Simulation summary

| crystal | symmetry | case | theory | remark | result |
|---|---|---|---|---|---|
| cubic intermetallic TaIrZn2 | F-43m | Ni_Zn (next to 4 Ir and 4 Zn), site fraction 1/16 | HSEsol | doubtful: a hybrid seldom loses a moment, so this one has probably kept a false state from its start | calculated largest energy gap near the Fermi level 0.323 eV; calculated energy gap between occupied and unoccupied states 0.000 eV; total spin magnetic moment of the cell 0.000 μB; maximum site-projected spin moment 0.000 μB |
| monoclinic Sn4GeTe5 | C2/m | neutral Va_Sn (site 2 of 2), 30-atom simulation cell | DFT (PBEsol) | - | calculated largest energy gap near the Fermi level 0.208 eV; calculated energy gap between occupied and unoccupied states 0.000 eV |
| tetragonal Cs2SrCdAs2 (cesium strontium cadmium arsenide) | P-4m2 | - | revPBE0 | - | calculated largest energy gap near the Fermi level 1.834 eV; calculated energy gap between occupied and unoccupied states 1.834 eV |
| orthorhombic CdZn2SeTe2 | C222 | neutral Se_Te, 24-atom simulation cell | DD-r²SCANH | - | calculated largest energy gap near the Fermi level 0.858 eV; calculated energy gap between occupied and unoccupied states 0.858 eV |
| rhombohedral Na2ZrTeO6 | R-3 | - | HSE06 hybrid DFT | - | calculated largest energy gap near the Fermi level 4.623 eV; calculated energy gap between occupied and unoccupied states 4.623 eV |
| Ga2AlP2As | Pmm2 | neutral O interstitial, 24-atom cell | DFT (PBEsol) | - | calculated largest energy gap near the Fermi level 1.058 eV; calculated energy gap between occupied and unoccupied states 1.058 eV |
| tetragonal AuGaSe2 (gold gallium selenide) | P4_2/m | As_Se, site fraction 1/16 | MS0 | - | calculated largest energy gap near the Fermi level 1.522 eV; calculated energy gap between occupied and unoccupied states 0.762 eV |
| SnGe2Si5 | P-42m | neutral Cu interstitial, 32-atom cell | HSE06 hybrid DFT | - | calculated largest energy gap near the Fermi level 0.347 eV; calculated energy gap between occupied and unoccupied states 0.000 eV |
| chalcopyrite CuBSe2 | I-42d | - | PBEsol+D3 | - | calculated largest energy gap near the Fermi level 1.644 eV; calculated energy gap between occupied and unoccupied states 1.644 eV |
| KAuBr6 | P-1 | - | MS-B86bl | - | calculated largest energy gap near the Fermi level 1.608 eV; calculated energy gap between occupied and unoccupied states 1.608 eV |
| NaLiMnS2 | P1 | neutral Li-on-Na antisite, 30-atom cell | HSE06 hybrid DFT | - | calculated largest energy gap near the Fermi level 3.534 eV; calculated energy gap between occupied and unoccupied states 3.534 eV; total spin magnetic moment of the cell 0.000 μB; maximum site-projected spin moment 4.235 μB |
| hexagonal Mg2Ge3O8 | P6_3mc | Zn_Mg (4-fold site), site fraction 1/4 | HSE06 hybrid DFT | - | calculated largest energy gap near the Fermi level 4.686 eV; calculated energy gap between occupied and unoccupied states 4.686 eV |